Simulation summary

Crystal	Symmetry	System	Method	Longitudinal modulus, as AMSET was given it [GPa]
Ag$_{2}$CdGeS$_{4}$	No. 31	-	strained cells' stresses (r²SCAN)	80
Zn$_{3}$SeS$_{2}$	No. 9	temperature: 900, bands: hse06, carriers: holes, doping: 19	strained cells' stresses (r²SCAN)	119